| formula | symmetry | case | method | remark | result |
|---|---|---|---|---|---|
| In-Ga-Zn oxide (amorphous, 2:3:1 metal atomic ratio) | - | O vacancy (charge +1; the missing O was bonded to 2 In, 1 Ga and 1 Zn; nearest metals In at 1.9 Å, Zn at 2.2 Å, In at 2.4 Å, Ga at 2.6 Å and Ga at 3.7 Å) | HSE06 on r²SCAN geometries | not checked against measurements; a learned potential made the glass; it may ionize in a larger cell; this form is never the stable one in HSE06 | second-moment width √M<sub>2</sub> of the full In, Ga and H ESR hyperfine envelope 654.0 mT; standard deviation σ of the entire In, Ga and H hyperfine pattern in ESR after removing the nucleus with the largest contribution 14.9 mT; participation ratio P of the spin distribution (~170-atom cell, whole cell = 1) 0.026 |
| CH<sub>3</sub>OH(ads) on Pt(111) | - | - | detailed balance with unit sticking on rev-vdW-DF2 | this method missed its lab check on binding energies | log10(k<sub>d</sub>/s⁻¹) for desorption at 200 °C 10.5; log10(k<sub>d</sub>/s⁻¹) for desorption at 300 °C 11.4; log10(k<sub>d</sub>/s⁻¹) for desorption at 400 °C 11.9 |
| β-Ga2O3 (C2/m) with Mo on 2.5% of the Ga sites (9.5×10²⁰ cm⁻³) | - | periodic array of neutral dopants, site beside 6 O, at the undoped r2SCAN lattice, no spin-orbit coupling | TASK on r²SCAN geometries | not checked against measurements | computed mean energy of the second-lowest majority-spin impurity band in the gap (above the valence band edge) 2.86 eV; computed bottom of the second-lowest majority-spin impurity band in the gap (above the valence band edge) 2.85 eV; computed top of the second-lowest majority-spin impurity band in the gap (above the valence band edge) 2.88 eV; filling of the second-lowest majority-spin impurity band in the gap 100 %; share on Mo of the second-lowest majority-spin impurity band in the gap 79 %; weight of the second-lowest majority-spin in-gap impurity band on the atoms neighboring Mo 15 % |
| OH-terminated α-quartz SiO<sub>2</sub>(0001) (9.7 geminal silanols/nm²) | - | etch step (*O)2Si(OH)2 + H2O(g) → (*O)Si(OH)3 + *OH (H2O breaking the Si-O back bond), 1.44 nm² supercell | HSE06-D3(BJ)//r²SCAN+rVV10 | not checked against measurements | ΔE<sub>ads</sub> before reaction (negative if bound) -0.52 eV; ΔE<sub>rxn</sub> (separated reactants → product) 0.37 eV; reaction energy ΔE = E(product) − E(separated reactants), most favorable site found 0.19 eV |
| polar orthorhombic Hf<sub>0.5</sub>Zr<sub>0.5</sub>O<sub>2</sub> (space group 29) with cation-site Y at 6.25% and compensating O vacancies on 1.56% of the O sublattice | - | ε = -2% (biaxial), (001) film, Hf<sub>15</sub>Zr<sub>15</sub>Y<sub>2</sub>O<sub>63</sub> SQS supercell, uniform P reversal, oxygen moving across the cation planes via a Pbcm structure | DFT-PBEsol | the same calculation in r2SCAN+rVV10 missed its lab check; real films switch at far lower fields | theoretical intrinsic coercivity from the steepest slope of the polarization-reversal path, forward 17.8 MV/cm; backward intrinsic coercive field (maximum-slope estimate from the switching path) 16.7 MV/cm |
| β-trisilicon tetranitride | P6<sub>3</sub>/m | Os-for-Si substitution, net spin moment: 1 μB for charge -5, 0 μB for charge -6 | HISS | an unsure charge correction; such barriers missed their lab check, and real ones can be far lower | classical thermal barrier for electron capture from the 1D configuration-coordinate model, starting charge state -5 0.01 eV; ΔE<sub>b</sub> for e⁻ capture (Marcus), initial charge state -5 0.01 eV |
| adsorbate-free Si<sub>0.5</sub>Ge<sub>0.5</sub>(100) with p(2×2) dimer buckling | - | reaction SiHCl3 → SiHCl2* + Cl*, 10 Pa gas pressure, 1.22 nm² cell | transition-state theory on optB88-vdW//r²SCAN+rVV10 | r2SCAN+rVV10 missed its lab check on sticking probabilities; a lower path may exist; one random arrangement of the alloy | Arrhenius activation energy of the surface reaction starting from the adsorbed state at 250 °C 0.39 eV; log10 k<sub>fwd</sub> (k<sub>fwd</sub> in s⁻¹, adsorbed reactant) at 250 °C 8.0; log10 k<sub>r</sub> (reverse reaction, k<sub>r</sub> in s⁻¹) at 250 °C -5.5; log10 of the reaction probability at 250 °C -4.0 |
| ferroelectric lithium metatantalate | R3c | As-for-Li substitution, under the most favourable growth conditions for the dopant, Δμ_As = 0 eV and Δμ_Li = -2.81 eV relative to the elemental phases | r²SCAN with HSE06 band edges | not checked against measurements | formation energy in the +4 charge state with the Fermi level at the valence band maximum -10.66 eV; formation energy in the +3 charge state with the Fermi level at the valence band maximum -7.15 eV; formation energy in the +2 charge state with the Fermi level at the valence band maximum -4.82 eV; energy of defect formation with the Fermi level at the gap centre 0.21 eV |
| gas-phase ion-pair formation e⁻ + tBuNH2 → (CH3)2CNH2⁺ + CH3⁻ + e⁻ | - | parent molecule: tert-butylamine | PBE0-D3(BJ)//ωB97X-D3(BJ) | not checked against measurements | 0 K thermochemical threshold energy 8.65 eV |
| amorphous In<sub>2</sub>O<sub>3</sub> | - | O atom (of a hydroxyl; neighbours In at 2.15 Å (which has 5 O), In at 2.22 Å (5 O), In at 2.44 Å (6 O); H at 0.967 Å; 0.97 Å from the defect) at interstitial H (charge -1; as a hydroxyl; nearest metals In at 2.5 Å, In at 2.5 Å, In at 2.6 Å, In at 2.8 Å and In at 2.8 Å) | r²SCAN ΔSCF | a learned potential made the glass; it may ionize in a larger cell; metals trap two of the electrons, and in HSE06 such forms are almost never as stable as charge +1; includes a lasting rearrangement of the glass; without the cell's charged background, about 0.2 eV higher per unit of positive charge | O 1s core-level binding energy shift relative to the O average in the defect-free film 1.30 eV |
| ion-pair production in the gas phase (e + WI<sub>2</sub> → WI⁺ + I⁻ + e) | - | - | r²SCAN-D4//ωB97X-D3(BJ) | not checked against measurements | 0 K thermochemical threshold energy 7.84 eV |
| OH-terminated m-HfO<sub>2</sub>(-111) (terminal OH: 2.3 nm⁻², bridging OH: 2.3 nm⁻²) | - | C atom (in C5HF6O2; bonded to O and 2 C; one of 2 alike) of reacted hexafluoroacetylacetone (enol) (split into C5HF6O2 (on Hf) and H (on O)), at a coverage of 0.76/nm² | HSE06 ΔSCF on r²SCAN+rVV10 geometries | not checked against measurements; other products may be lower; less sure, as electrons probably drifted into a level that the hole pulls down | chemical shift in C 1s binding energy against C bonded to O and 2 C in gaseous 1,1,1,5,5,5-hexafluoro-2,4-pentanedione (bonds of 1.23, 1.43 and 1.54 Å to heavy atoms) -1.60 eV |